ZrPdZn2 (space group P21/m) | DFT-r2SCAN | wavelength of the dip in reflectivity: 650 nm | reflectivity at the dip: 53 %
monoclinic HgSbI (space group C2/m) | r²SCAN+rVV10 | E above hull: 29 meV per atom | energy of cohesion: 1.85 eV/atom | volumetric mass density: 7.07 g/cm3 | ΔH_f (incl. SOC): -0.184 eV/atom
monoclinic C₁₀H₁₂N₄O (space group P2/c) | r²SCAN+rVV10 | B/G: 1.97 | speed of sound (longitudinal): 3.97 km s⁻¹ | shear wave velocity: 2.18 km s⁻¹ | average sound velocity: 2.43 km s⁻¹ | Debye temperature: 348 K | κ_ph,min: 1.1 W/mK
orthorhombic V₂O₃F (space group Amm2) | r²SCAN+U | formation energy from the elements: -2.67 eV/atom